| compound | symmetry | method | result |
|---|---|---|---|
| tetragonal ScFe2RuC | P4/mmm | r²SCAN | wavelength (dip in reflectance) 470 nm; reflectance (dip in reflectance) 41 % |
| Ge3TeSe2 | P21/m | r2SCAN+rVV10 shifted to the HSE06 gap | refractive index at 589 nm (at 38° from a) 4.67; refractive index at 589 nm (at 45° from c) 4.81; refractive index at 589 nm (along b) 5.13 |